Calculated properties

Task: estimate the result of a mean-field microkinetic model on RPBE//rev-vdW-DF2 (worse than guessing on published processes) for Ir growth on Ir(111) by thermal ALD, half-cycle A: IrCl(CO)3, half-cycle B: Zn(C2H5)2 (doses: 10 Pa for 2 s then 100 Pa for 10 s, with 5 s purges) (remark: this model missed its lab check; the model has no sink for the precursor's carbon, so any that stays limits growth; no growth of Ir, with solid C favoured; that may be false, as this functional puts deposition too far uphill; a gap in growth may be false, as a full layer can jam in the model).
Answer: net GPC (Ir, 100 °C) 0.029 atoms/nm²